* CdZrB$_{2}$O$_{6}$ (R32): r2SCAN+rVV10 volumetric mass density 4.85 g/cm³, cohesive energy 6.39 eV/atom